{"compound": "TaS2", "system": "two-dimensional (2D) nanosheet, +1.5% equibiaxial in-plane strain", "method": "PET-OMat-S (machine-learned potential)", "energy relative to the unstrained cell [meV/atom]": 5.025, "mean in-plane stress, positive in tension [N/m]": 1.546}
{"compound": "Ni2AsI", "space_group": "No. 160", "method": "PET-OMat-S (machine-learned potential)", "remark": "without LO-TO splitting", "highest zone-center phonon [cm⁻¹]": 262}
{"compound": "WSSe", "space_group": "No. 160", "method": "optB88-vdW", "volume [Å³ per atom]": 20}
{"compound": "ordered Mg0.5Cd0.5Te", "space_group": "No. 123", "system": "-1% uniaxial strain parallel to [001]", "method": "PBEsol", "remark": "without LO-TO splitting", "highest zone-center phonon [cm⁻¹]": 180}
{"compound": "CdFeSe2", "space_group": "No. 8", "method": "PBEsol", "remark": "doubtful", "density of states within about 0.4 eV of the Fermi level [states/eV per atom]": 0.745}
{"compound": "Mo2CrN3", "space_group": "No. 167", "method": "PBEsol", "calculated band gap [eV]": 0.0}
{"compound": "ordered InSe0.75S0.25", "space_group": "No. 156", "system": "(0001) biaxial strain, ε = +1%", "method": "PBE+D3(BJ)", "lattice constant a [Å]": 4.026, "lattice constant c [Å]": 16.29, "density [g/cm³]": 5.289, "mean distance to the nearest neighbour [Å]": 2.633, "shortest distance from Se to its first shell of neighbours [Å]": 2.653, "longest distance from Se to its first shell of neighbours [Å]": 2.656}
{"compound": "ordered Sn0.125Si0.375Ge0.5", "space_group": "No. 8", "system": "Cm-type order, 46% pairs of dissimilar atoms", "method": "SCAN", "remark": "doubtful: it includes the strain energy of another functional's geometry", "energy relative to the Cm order with 42% unlike pairs [meV/atom]": -7.223}
{"compound": "AgAlSn", "space_group": "I4mm", "method": "PBE", "remark": "doubtful", "density of states within about 0.2 eV of the Fermi level [states/eV per atom]": 0.445, "mean Fermi velocity [10⁵ m/s]": 10.17}
{"compound": "L21 Ni2MnGa", "observed": "a = 5.825 Å (L2_1, 298 K), density = 8.1 g/cm³ (cubic austenite, single crystal, composition close to stoichiometric)", "method": "PBEsol", "lattice constant a [Å]": 5.726, "density [g/cm³]": 8.562, "mean distance to the nearest neighbour [Å]": 2.480}
{"compound": "ScNaF4", "space_group": "No. 166", "system": "+2.4% uniaxial strain parallel to [0001]", "method": "HSEsol", "calculated band gap [eV]": 8.5}
{"compound": "SnPtS2Se2", "system": "two-dimensional (2D) nanosheet, +1.2% equibiaxial in-plane strain", "method": "GLLB-SC", "hole mass (harmonic mean over directions) [m_e]": 0.496}
{"compound": "AgCrP2Se6", "system": "sheet, +1.2% uniaxial strain in its plane, at right angles to a shortest lattice vector", "method": "LDA", "ionization energy [eV]": 5.5}
{"compound": "W3MoS6Se2", "space_group": "Imm2", "system": "+1% biaxial strain in the (010) plane", "method": "LDA", "hole mass (harmonic mean over directions) [m_e]": 0.647, "energy relative to the unstrained cell [meV/atom]": 3.223, "mean in-plane stress, positive in tension [GPa]": 2.852}
{"compound": "Li3In", "space_group": "No. 139", "method": "PET-MAD-S 1.6 (machine-learned potential)", "lowest optical phonon at the zone centre (negative if imaginary) [cm⁻¹]": 178.1}
{"compound": "ZnHgBr4", "system": "sheet, +3.6% biaxial strain in its plane", "method": "HSE06@PBE", "ionization energy [eV]": 7.7}
{"compound": "GaAlNP", "space_group": "No. 26", "system": "(001) biaxial strain, ε = +0.75%", "method": "RPBE+D3", "calculated smallest direct gap [eV]": 0.379}
{"compound": "ordered Ge0.5Si2.5N4", "space_group": "No. 6", "method": "PBE", "shortest distance from N to its first shell of neighbours [Å]": 1.726, "longest distance from N to its first shell of neighbours [Å]": 1.847}
{"compound": "PtCu2", "space_group": "No. 12", "system": "(001) biaxial strain, ε = +1%", "method": "PET-MAD-S 1.6 (machine-learned potential)", "volume [Å³ per atom]": 13}
{"compound": "CaCu2S2", "space_group": "No. 139", "method": "AM05", "volume [Å³ per atom]": 16}
{"compound": "SrCa2F6", "space_group": "P-3m1", "system": "-2.4% biaxial strain in the (0001) plane", "method": "PBEsol", "remark": "without LO-TO splitting", "highest zone-center phonon [cm⁻¹]": 391}
{"compound": "PdCo3", "space_group": "No. 166", "method": "PBE", "volume [Å³ per atom]": 12}
{"compound": "ZrSe2", "space_group": "P-3m1", "system": "-2% uniaxial strain along [1-100]", "method": "LDA", "remark": "without LO-TO splitting", "highest zone-center phonon [cm⁻¹]": 255}
{"compound": "NbMo", "space_group": "No. 221", "observed": "Nb0.5Mo0.5 (alloy, bcc, Im-3m): Debye temperature = 380 K (calorimetric)", "method": "MACE-MPA-0 (machine-learned potential)", "longitudinal speed of sound in a polycrystal [km/s]": 6.131, "transverse speed of sound in a polycrystal [km/s]": 2.763, "elastic Debye temperature [K]": 361.5}